First-principles data

HSE06 hybrid DFT run on Na2WO4 (Fd-3m) finished: calculated minimum direct band gap = 6.76 eV, calculated SOC-corrected band gap = 6.75 eV
r2SCAN meta-GGA run on Mg2VN3 (No. 36) finished: calculated minimum direct band gap = 2.52 eV
HSE06 hybrid DFT run on Na4MgSi2Se6 (C2) finished: calculated minimum direct band gap = 3.77 eV, calculated SOC-corrected band gap = 3.70 eV [experimental value: band gap 2.85 eV (monoclinic)]
HSE06 hybrid DFT run on yellow-phase rubidium tin iodide (No. 62) finished: calculated minimum direct band gap = 2.68 eV
r2SCANh run on LuCrO4 (I41/amd) finished: calculated minimum direct band gap = 1.58 eV, calculated SOC-corrected band gap = 1.27 eV, ρ_calc = 6.42 g cm⁻³, E_compound − E_competing phases = -14 meV per atom
HSE06 hybrid DFT run on Ba2CdAs2 (No. 72) finished: calculated minimum direct band gap = 1.44 eV, calculated SOC-corrected band gap = 1.18 eV
HSE06 hybrid DFT run on Cu2ZnSiSeS3 (No. 8) finished: calculated minimum direct band gap = 2.26 eV, ρ_calc = 4.32 g cm⁻³, E_compound − E_competing phases = 12 meV per atom
HSE06 hybrid DFT run on CsSrCl3 (Pnma) finished: calculated minimum direct band gap = 6.81 eV, calculated SOC-corrected band gap = 6.76 eV
HSE06 hybrid DFT run on MgGeTeO6 (P42nm) finished: calculated minimum direct band gap = 3.10 eV, calculated SOC-corrected band gap = 3.11 eV
HSE06 hybrid DFT run on Mg2SnGeN4 (No. 31) finished: calculated minimum direct band gap = 2.72 eV, calculated SOC-corrected band gap = 2.72 eV
HSE06 hybrid DFT run on Mg2AsN3 (No. 36) finished: calculated minimum direct band gap = 4.29 eV, ρ_calc = 3.85 g cm⁻³, E_compound − E_competing phases = -87 meV per atom
HSEsol run on chalcopyrite CdSiSb2 finished: calculated minimum direct band gap = 1.02 eV, ρ_calc = 5.44 g cm⁻³, E_compound − E_competing phases = 61 meV per atom